Calculated properties

Calculations on AuCu2Sn (space group Amm2) with LDA (remark: doubtful: it includes the strain energy of another functional's geometry) yield an energy of formation of 0.04 eV/atom.